Simulation summary

(010) MgCu₂SiSSe₃ surface in Cm, monoclinic, 7.9 Å thin film | DFT-HSE06 | surface energy γ 0.50 J m⁻²